Simulation summary

Calculations on the (010) facet of ordered CdS0.5Te0.5 (space group Pmc2_1, #26) (22.5 Å slab) with Stillinger-Weber (force field) yield a specific surface energy of 0.56 J m⁻².
With DFT-PBEsol, we obtain for BeCdSe2 (space group Pmc21) a theoretical band gap Eg of 1.51 eV.
Calculations on RuCu8Al3 (space group P3m1, #156) with r2SCAN+SOC yield a density of states N(E) averaged over approximately EF ± 0.4 eV of 0.364 states/eV per atom.
With PBEsol+DMFT, we obtain for the (11-20) facet of Ni2SnSb (space group P-6m2, #187) (3.9 Å slab) a largest lasting magnetic moment of any d shell in the paramagnetic regime of 0.030 μB, a largest unscreened (instantaneous) d-shell local moment of 0.975 μB and a quasiparticle mass renormalization of 1.197.
With WC, we obtain for Co substituting for Hg in zinc-blende HgSe (space group F-43m) (12.5% Co) a total spin magnetic moment of the cell of 2.969 μB and a maximum local spin moment of 2.360 μB.
Calculations on Cu2ZnGeTeSe3 (space group P1, #1) with PET-MAD-S 1.6 (machine-learned potential) yield an incompressibility of 59 GPa.
Calculations on neutral antisite platinum on the tantalum sublattice (next to 6 Pt, 2 Rh and 4 Ta) in Ta6RhPt5 (space group Immm, #71) (supercell of 36 atoms) with SOGGA yield a density of states N(E) averaged over approximately EF ± 0.4 eV of 0.611 states/eV per atom.
With DFT-HSE06, we obtain for the (010) facet of Hf2TiCrC4 (space group C2/m, #12) (7.8 Å slab) (remark: doubtful: it includes the strain energy of another functional's geometry) a specific surface energy of 3.49 J m⁻².
Calculations on a 2D form of NbWS2Te2 (space group Cm, #8) (1 monolayer) with r2SCAN+D3(BJ)-ATM yield an E_f of -0.64 eV per atom.
Calculations on the (110) facet of CoNi5Cu4 (space group P4/mmm, #123) (5.2 Å slab) with DFT-HSE06 (remark: doubtful: the cells may be in different spin or electronic states, so their differences needn't come from the stated change) yield a magnetic moment per atom of 0.66 Bohr magnetons per atom.
Calculations on a zirconium dopant on a titanium site (14-fold site) in Ti3Mo2Ni (space group P4/mmm, #123) (dopant: Zr, 16.7%) with OFR2 yield a density of states N(E) averaged over approximately EF ± 0.4 eV of 1.110 states/eV per atom.
Calculations on ZrPdGe (space group Pnma, #62) with DFT-PBEsol yield a mean atomic volume of 16.7 A^3/atom.
With HSEsol, we obtain for the (10-10) facet of Au5Cu (space group P-62m, #189) (17.0 Å slab) a density of states N(E) averaged over approximately EF ± 0.2 eV of 0.239 states/eV per atom.
With DFT-PBEsol, we obtain for the (101) facet of Zr2N (space group I4_1/amd, #141) (8.1 Å slab) a specific surface energy of 2.31 J m⁻².
Calculations on the (110) surface of Ti3InAl2 (space group P4/mmm) (6.1 Å film) with DFT-PBEsol yield a specific surface energy of 1.73 J m⁻².
With PET-MAD-S 1.6 (machine-learned potential), we obtain for SrRh2Zn (space group R-3m, #166) an E_f of -0.39 eV per atom.